Calculated properties

Compound & Space group & Method & Remark & K/G & Longitudinal speed of sound [km s⁻¹] & Transverse sound velocity [km s⁻¹] & Average speed of sound [km s⁻¹] & Debye characteristic temperature [K] & Amorphous limit of the lattice thermal conductivity [W/m·K] \\
\hline
SnI₂O₆F₂ & P2₁ & r²SCAN+rVV10 & - & 1.82 & 3.70 & 2.08 & 2.32 & 283 & 0.74 \\
Eu2Zn2As3 & C2/m & r²SCAN & metallic, and in good metals electrons carry most of the heat & 1.59 & 3.96 & 2.32 & 2.57 & 270 & 0.60 \\
HfNb4Mo5 & P4/mmm & r²SCAN & metallic, and in good metals electrons carry most of the heat & 3.41 & 5.36 & 2.46 & 2.78 & 322 & 0.87 \\
Ta₉VO₂₅ & I4̄ & r²SCAN & - & 2.24 & 6.38 & 3.37 & 3.77 & 471 & 1.3 \\
Rb₃IrH₆ & Fm3̄m & r²SCAN & - & 1.68 & 3.21 & 1.85 & 2.06 & 241 & 0.60 \\
In₂GaF₅ & P4/mmm & r²SCAN & - & 2.95 & 3.10 & 1.50 & 1.68 & 189 & 0.48 \\
(ClO₂)RuF₆ & P2/c & r²SCAN+rVV10 & - & 1.86 & 3.09 & 1.73 & 1.92 & 240 & 0.64 \\
Pd₆BiTe & P4/mmm & r²SCAN & metallic, and in good metals electrons carry most of the heat & 6.67 & 3.77 & 1.33 & 1.51 & 175 & 0.54 \\